First-principles data

compound & space group & system & expt. & theory & remark & computed E$_{gap}$ [eV] \\
\hline
Mg2Hg2SeTe3 & Cm & - & - & PBE & doubtful & 0.3 \\
NdNi3C & Pm-3m & at 1.5 GPa & - & PBEsol & - & 0.0 \\
KTaO3 & Pm-3m & -1.2% biaxial strain in the (001) plane & unstrained KTaO3 (perovskite, Pm-3m): band gap 3.6 eV & HSE06 & - & 3.1 \\
InBN$_2$ & No. 156 & - & - & LAK & - & 1.3 \\
BN & F-43m & - & band gap 6.4 eV (zincblende, 300 K) & PBE0 & - & 6.6 \\
Mg$_2$C & No. 225 & -2.4% uniaxial strain parallel to [001] & - & GW (G₀W₀@PBE) & - & 1.1 \\
CdSnO$_2$ & No. 129 & at p = 1.5 GPa & - & HSEsol & - & 1.7 \\
ScAlB2N4 & P3m1 & - & - & HSEsol & - & 3.1 \\
ordered WS$_{0.5}$Se$_{1.5}$ & No. 187 & - & - & HSE06 & - & 1.1 \\
alpha-LiAlO2 & R-3m & - & - & HSE06@PBE & - & 8.3 \\
WC-type NbN & - & biaxial ε$_∥$ = +3%, (0001) plane & unstrained NbN (δ, cubic, Fm-3m): band gap 0 eV (a metal, no gap) & PBEsol & - & 0.0 \\
InB$_6$Sb$_7$ & No. 160 & - & - & RPBE & - & 0.0 \\